Calculated properties

- TmMg₇ (space group Cmcm, No. 63), (001) slab: r²SCAN (remark: on (001), with the saddle 0.14 eV below the gas) ΔE‡_diss from H₂(g) (r²SCAN) 0 eV
- ZrGeSb (space group P4/nmm, No. 129), (001) slab: r²SCAN (remark: on (001), next to Sb) ΔE‡_diss from H₂(g) (r²SCAN) 1.011 eV, energy of dissociatively adsorbed H₂ with adjacent fragments, using the r²SCAN functional -0.07 eV, DFT-r2SCAN transition-state energy for bond cleavage in H₂ 1.01 eV